crystal	case	method	remark	ΔE_B(O 1s, initial state) with respect to the pristine-film O average [eV]	O 1s BE shift (initial state only, same atom, defective minus pristine) [eV]
amorphous InGaZnO4	O atom (bonded to 2 In and 1 Ga; 2.80 Å from the defect) at an O vacancy holding one H (charge -1; as H on metal; the missing O was bonded to 2 Ga and 1 Zn; nearest metals In at 2.0 Å, In at 2.1 Å, In at 2.4 Å, Ga at 2.8 Å and Ga at 3.5 Å)	r2SCAN meta-GGA	not checked against measurements; a learned potential made the glass; it may ionize in a larger cell; metals trap two of the electrons, and in HSE06 such forms are almost never as stable as charge +1; without the cell's charged background, about 0.2 eV higher per unit of positive charge; with the core hole its sign may differ	-0.32	-0.25